Computed values

* tetragonal LaRhPdBiAs (space group P4/nmm): mTASK density of states within about 0.4 eV of the Fermi level 0.361 states/eV per atom